Simulation summary

Task: estimate the r2SCAN+rVV10 result for AgGaTe3Zn(100) surface (Cm) (remark: may be polar).
Answer: γ_surf 0.48 J m⁻²